Computed values

Q: What does HSE06 on r2SCAN geometries give for a Zn atom (bonded to 4 O; 2.73 Å from the defect) at interstitial H (charge +1; as a hydroxyl; nearest metals In at 2.6 Å, Zn at 2.7 Å, Zn at 2.7 Å, Zn at 2.7 Å and Ga at 3.3 Å) in low-density a-InGaZnO4 model with ρ = 5.24 g·cm⁻³ (remark: such values missed their lab check; a learned potential made the glass)?
A: The quadrupole coupling C_Q of ⁶⁷Zn is 32.7 MHz.